DFT results

[DFT (r2SCAN)] V6WCo (space group Pm-3): per-atom electron population of the occupied V(3d) states = 4.0, occupied V 3d band center relative to the Fermi level = -1.67 eV, per-atom electron population of the occupied W(5d) states = 5.2, occupied W 5d band center relative to the Fermi level = -2.39 eV, per-atom electron population of the occupied Co(3d) states = 7.8, occupied Co 3d band center relative to the Fermi level = -2.04 eV
[r²SCAN+rVV10] monoclinic C3H15Cl3MnNO3P (space group P2_1, monoclinic): per-atom electron population of the occupied Cl(3p) states = 5.7, occupied Cl 3p band centre relative to the VBM = -2.57 eV
[r²SCAN+U] triclinic Li2CrSnF6 (space group P1, triclinic): per-atom electron population of the occupied Cr(3d) states = 4.3, occupied Cr 3d band centre relative to the VBM = -1.25 eV, per-atom electron population of the occupied Sn(5s) states = 1.7, occupied Sn 5s band centre relative to the VBM = -4.53 eV, per-atom electron population of the occupied Sn(5p) states = 0.8, occupied Sn 5p band centre relative to the VBM = -5.02 eV
[DFT (r2SCAN)] hexagonal Zr3NiPtAuZn3 (space group P-6, hexagonal): per-atom electron population of the occupied Zr(4d) states = 3.3, occupied Zr 4d band center relative to the Fermi level = -2.34 eV, per-atom electron population of the occupied Ni(3d) states = 8.8, occupied Ni 3d band center relative to the Fermi level = -2.33 eV, per-atom electron population of the occupied Pt(5d) states = 8.9, occupied Pt 5d band center relative to the Fermi level = -4.06 eV
[DFT (r2SCAN)] orthorhombic TaCo3B2 (space group Imma, orthorhombic): per-atom electron population of the occupied Ta(5d) states = 3.9, occupied Ta 5d band center relative to the Fermi level = -3.14 eV, per-atom electron population of the occupied Co(3d) states = 7.8, occupied Co 3d band center relative to the Fermi level = -2.42 eV, per-atom electron population of the occupied B(2p) states = 2.7, occupied B 2p band center relative to the Fermi level = -4.78 eV
[DFT (r2SCAN)] orthorhombic CrRh2Al8 (space group Immm, orthorhombic): per-atom electron population of the occupied Cr(3d) states = 5.5, occupied Cr 3d band center relative to the Fermi level = -1.82 eV, per-atom electron population of the occupied Rh(4d) states = 8.5, occupied Rh 4d band center relative to the Fermi level = -3.53 eV, per-atom electron population of the occupied Al(3p) states = 2.1, occupied Al 3p band center relative to the Fermi level = -4.31 eV
[DFT (r2SCAN)] orthorhombic Co3Ir (space group Imm2, orthorhombic): per-atom electron population of the occupied Co(3d) states = 7.7, occupied Co 3d band center relative to the Fermi level = -2.67 eV, per-atom electron population of the occupied Ir(5d) states = 8.0, occupied Ir 5d band center relative to the Fermi level = -3.71 eV
[DFT (r2SCAN)] tetragonal NaCaHgF6 (space group P4_2nm, tetragonal): per-atom electron population of the occupied Hg(5d) states = 9.5, occupied Hg 5d band centre relative to the VBM = -4.84 eV, per-atom electron population of the occupied F(2p) states = 5.7, occupied F 2p band centre relative to the VBM = -2.09 eV
[r²SCAN+U] rhombohedral CsUF6 (space group R-3, rhombohedral): per-atom electron population of the occupied F(2p) states = 5.4, occupied F 2p band centre relative to the VBM = -3.45 eV
[DFT (r2SCAN)] Y5Ir2In (space group I4/mcm): per-atom electron population of the occupied Y(4d) states = 1.9, occupied Y 4d band center relative to the Fermi level = -2.14 eV, per-atom electron population of the occupied Ir(5d) states = 8.1, occupied Ir 5d band center relative to the Fermi level = -2.72 eV, per-atom electron population of the occupied In(5s) states = 1.2, occupied In 5s band center relative to the Fermi level = -5.76 eV
[DFT (r2SCAN)] cubic CoPtZnAl (space group F-43m, cubic): per-atom electron population of the occupied Al(3p) states = 2.7, occupied Al 3p band center relative to the Fermi level = -4.30 eV
[r²SCAN+U] triclinic K2Fe(SeO4)2·2H2O (space group P-1, triclinic): per-atom electron population of the occupied K(3p) states = 6.0, occupied K 3p band centre relative to the VBM = -12.50 eV, per-atom electron population of the occupied Fe(3d) states = 6.2, occupied Fe 3d band centre relative to the VBM = -3.12 eV, per-atom electron population of the occupied H(1s) states = 0.3, occupied H 1s band centre relative to the VBM = -8.59 eV
[DFT (r2SCAN)] tetragonal Ti5NiPd4 (space group P4/mmm, tetragonal): per-atom electron population of the occupied Ti(3d) states = 2.8, occupied Ti 3d band center relative to the Fermi level = -1.86 eV, per-atom electron population of the occupied Ni(3d) states = 8.8, occupied Ni 3d band center relative to the Fermi level = -2.55 eV, per-atom electron population of the occupied Pd(4d) states = 9.2, occupied Pd 4d band center relative to the Fermi level = -3.85 eV
[DFT (r2SCAN)] tetragonal YbIrGe3 (space group I4mm, tetragonal): per-atom electron population of the occupied Yb(5d) states = 1.9, occupied Yb 5d band center relative to the Fermi level = -4.37 eV, per-atom electron population of the occupied Yb(4f) states = 13.7, occupied Yb 4f band center relative to the Fermi level = -0.37 eV, per-atom electron population of the occupied Ir(5d) states = 8.1, occupied Ir 5d band center relative to the Fermi level = -3.40 eV
[DFT (r2SCAN)] rhombohedral NiGaGe (space group R-3m, rhombohedral): per-atom electron population of the occupied Ge(4s) states = 1.4, occupied Ge 4s band center relative to the Fermi level = -8.94 eV, per-atom electron population of the occupied Ge(4p) states = 2.7, occupied Ge 4p band center relative to the Fermi level = -4.03 eV
[DFT (r2SCAN)] orthorhombic Sr3In3Ga8 (space group Immm, orthorhombic): per-atom electron population of the occupied In(5s) states = 1.2, occupied In 5s band center relative to the Fermi level = -5.12 eV, per-atom electron population of the occupied In(5p) states = 2.0, occupied In 5p band center relative to the Fermi level = -3.13 eV, per-atom electron population of the occupied Ga(4s) states = 1.2, occupied Ga 4s band center relative to the Fermi level = -6.31 eV
[r²SCAN+U+rVV10] rhombohedral BaMnIn2I6 (space group R3, rhombohedral): per-atom electron population of the occupied In(5p) states = 1.0, per-atom electron population of the occupied I(5p) states = 5.5, occupied I 5p band centre relative to the VBM = -1.97 eV
[DFT (r2SCAN)] tetragonal Ti5MoZn2 (space group I4/mmm, tetragonal): per-atom electron population of the occupied Ti(3d) states = 3.0, occupied Ti 3d band center relative to the Fermi level = -1.33 eV, per-atom electron population of the occupied Mo(4d) states = 5.6, occupied Mo 4d band center relative to the Fermi level = -1.70 eV, per-atom electron population of the occupied Zn(3d) states = 9.9, occupied Zn 3d band center relative to the Fermi level = -7.14 eV
[DFT (r2SCAN)] monoclinic Pb2MgUO6 (space group P2_1/c, monoclinic): per-atom electron population of the occupied U(5f) states = 2.5, occupied U 5f band centre relative to the VBM = -2.39 eV, per-atom electron population of the occupied O(2p) states = 4.8, occupied O 2p band centre relative to the VBM = -2.58 eV
[DFT (r2SCAN)] La3Mg3Al8 (space group Immm): per-atom electron population of the occupied La(5d) states = 2.5, occupied La 5d band center relative to the Fermi level = -2.01 eV, per-atom electron population of the occupied La(4f) states = 0.1, occupied La 4f band center relative to the Fermi level = -1.51 eV, per-atom electron population of the occupied Al(3p) states = 2.3, occupied Al 3p band center relative to the Fermi level = -2.68 eV
[DFT (r2SCAN)] rhombohedral La2Ni16In (space group R3m, rhombohedral): per-atom electron population of the occupied In(5s) states = 1.3, occupied In 5s band center relative to the Fermi level = -7.14 eV, per-atom electron population of the occupied In(5p) states = 2.5, occupied In 5p band center relative to the Fermi level = -4.39 eV
[DFT (r2SCAN)] cubic ScPdCuAl (space group F-43m, cubic): per-atom electron population of the occupied Sc(3d) states = 1.9, occupied Sc 3d band center relative to the Fermi level = -2.46 eV, per-atom electron population of the occupied Pd(4d) states = 9.3, occupied Pd 4d band center relative to the Fermi level = -3.78 eV, per-atom electron population of the occupied Cu(3d) states = 9.7, occupied Cu 3d band center relative to the Fermi level = -3.38 eV
[DFT (r2SCAN)] hexagonal MgZn3Al3 (space group P6_3/m, hexagonal): per-atom electron population of the occupied Zn(3d) states = 10, occupied Zn 3d band center relative to the Fermi level = -7.99 eV, per-atom electron population of the occupied Al(3p) states = 2.6, occupied Al 3p band center relative to the Fermi level = -4.36 eV
[DFT (r2SCAN)] rhombohedral Ni2GaAl4 (space group R-3m, rhombohedral): per-atom electron population of the occupied Al(3p) states = 2.1, occupied Al 3p band center relative to the Fermi level = -3.54 eV